Simulation summary

At the r²SCAN level, the asymmetric (3 -2 5)/(-4 -1 5) GB with 66° misorientation in MnP-type NiSi (remark: not checked against measurements; a lower structure may exist; may depend on the cell's size) shows a grain-boundary energy γ_GB of 1.07 J/m^2.
At the ωB97M-V//ωB97X-D3(BJ) level, the gas-phase dissociation ZrCl3(OEt)⁻ → ZrCl3⁻ + OEt (remark: not checked against measurements; a ground state's spin is unsure; a structure keeps a stray imaginary mode) shows a dissociation energy D_0 of 4.55 eV.
According to GGA-PBEsol, polar o-Hf0.5Zr0.5O2 with 6.25% of the cations replaced by Ge (film orientation (001), +2% biaxial strain, Hf15Zr15Ge2O64 simulation cell, one quasi-random structure) (remark: not checked against measurements) has an ε_r^S (static, mean) of 28.8, a static dielectric constant perpendicular to the film plane at constant strain of 30.2, an average high-frequency dielectric constant ε_∞ of 5.26, a static dielectric constant along the long a axis at fixed strain of 21.6, a static dielectric constant along b at fixed strain of 34.7 and a static dielectric tensor component ε_33 at fixed strain, with 3 along the polar axis c of 30.2.
According to GGA-PBEsol, Gd-doped wurtzite GaN with Gd on 33.3% of cation sites (film orientation (0001), 0% biaxial strain, Ga32Gd16N48 simulation cell, one quasi-random structure) (remark: not checked against measurements) has a lattice constant a of 3.405 Å and a unit-cell parameter c of 5.346 Å.
At the r²SCAN level, an O atom (bonded to 2 In and 2 Ga; 3.98 Å from the defect) at interstitial H (charge -1; as H on metal; nearest metals Ga at 1.6 Å, In at 2.1 Å, In at 2.7 Å, Zn at 3.3 Å and In at 3.4 Å) in amorphous InGaZnO4 (remark: not checked against measurements; a learned potential made the glass; usually not the lowest form at this charge; without the cell's charged background, about 0.2 eV higher per unit of positive charge; with the core hole its sign may differ) shows a ΔE_B(O 1s, initial state) with respect to the pristine-film O average of -0.13 eV and a change in the atom's initial-state O 1s binding energy on introducing the defect of 0.07 eV.
At the r²SCAN+rVV10 level, the band of the bend of OH bonded to Si (mixed with the Si-O stretch of OH bonded to Si; motion of the slab's own bonds; the 2nd highest in wavenumber of 4 such; one mode per cell) at the reacting site before the step O-H* + SiMe2(NMe2)2 → O-SiMe(NMe2)2* + CH4 on amorphous SiO2 with a surface OH density of 4.1 nm⁻² (simulation cell of 1.5 nm²) (remark: not checked against measurements; one small patch, and a learned potential made the glass) shows an infrared intensity I_⊥ (per cell, field perpendicular to the surface plane) of 1.9 km/mol.
According to r²SCAN-D4/SMD//B3LYP-D4, the aqueous cleavage of the Si-O bond of Si(NH2)3-OSiH3 (a cluster model of silicon oxynitride) by water (helped by H3PO4) (3 further explicit waters, etchant at 1 mol/L, associative path) (remark: this method missed its lab check) has a Gibbs free energy of the reactant complex relative to the separated reactants at 25 °C of -17.3 kJ mol⁻¹, a ΔG_TS1 relative to the sum of the isolated reactants (Si–O bond making, T = 25 °C) of 8.4 kJ mol⁻¹, a free energy of intermediate 1 (adduct) at 25 °C with respect to the separated reactants of -10.4 kJ mol⁻¹, a G(TS2) − G(separated reactants) for H transfer at 25 °C of -16.9 kJ mol⁻¹, a Gibbs free energy of the second intermediate (adduct) relative to the separated reactants at 25 °C of -15.4 kJ mol⁻¹ and a Gibbs energy of the third reaction intermediate (adduct) minus the summed Gibbs energies of the individual reactants at 25 °C of -69.4 kJ mol⁻¹.
According to DFT-LDA, polar o-HfO2 with 6.25% of the cations replaced by Si (Hf30Si2O64 SQS (one configuration), (111) film, in-plane strain -1% biaxial, single domain, long axis labelled 1, polarization axis labelled 3 with its sense taken from the fluorite parent) (remark: not checked against measurements) has a piezoelectric stress coefficient e33 of -1.69 C m⁻², a piezoelectric stress coefficient e31 of -1.51 C m⁻², a piezoelectric stress coefficient e32 of -1.37 C m⁻², a piezoelectric stress coefficient e15 of -0.22 C m⁻² and a piezoelectric stress coefficient e24 of 0.89 C m⁻².
At the r²SCAN level, an O atom (bonded to 2 In and 2 Zn; 3.61 Å from the defect) at interstitial H (charge -1; as a hydroxyl; nearest metals Ga at 2.5 Å, Zn at 2.6 Å, Zn at 2.6 Å, In at 2.6 Å and Zn at 2.7 Å) in amorphous InGaZnO_x (In/Ga/Zn molar ratio 1/1/4) (remark: not checked against measurements; a learned potential made the glass; it may ionize in a larger cell; metals trap two of the electrons, and in HSE06 such forms are almost never as stable as charge +1; without the cell's charged background, about 0.2 eV higher per unit of positive charge; with the core hole its sign may differ) shows a ΔE_B(O 1s, initial state) with respect to the pristine-film O average of 0.70 eV and a change in the atom's initial-state O 1s binding energy on introducing the defect of 0.08 eV.
According to optB88-vdW//r²SCAN+rVV10, the reaction Ru(EtCp)* + H2 → RuH* + EtCpH on O-Ru(EtCp)* on amorphous Ta2O5 (4.7 OH nm⁻²) formed from Ru(EtCp)2 and O-H* by EtCpH elimination (supercell area of 1.27 nm²) (remark: not checked against measurements; a structure isn't fully relaxed; one patch of a glass that a learned potential made; other bonds change too; the slab has a lower form) has a reaction energy from the separated reactants to the separated products of 4.16 eV and a ΔE_des (gaseous product) of 3.85 eV.
According to r²SCAN with HSE06 band edges, As incorporated on the Al sublattice in monoclinic yttrium aluminum nitride (YAl3N4) [Cm, #8] (chemically ordered alloy, 2a site, 4 N neighbors, mean bond length 1.96 Å, elemental reservoirs) (remark: not checked against measurements) has a defect formation enthalpy with the Fermi energy at midgap of 4.18 eV and a q minimizing the formation energy E_f(q) at E_F = E_g/2 above the VBM of 2 e.
According to transition-state theory on optB88-vdW//r²SCAN+rVV10, the reaction MoO2Cl2 → MoO2Cl* + Cl* at a full inhibitor layer of benzenethiol (bound by PhSH → C6H5S* + ½ H2; 2.8 per nm²) on bare TiN(100) (1.78 nm² cell, gas at 10 Pa) (remark: not checked against measurements; from a constrained structure, not a true saddle; the inhibitors move aside, over an unknown barrier; with estimated vibrations) has a log10(k_−1/s⁻¹) for the reverse step at 400 °C of 11.0 and a log10 of the site-normalised forward rate (s⁻¹) at 400 °C, reverse step neglected of 4.2.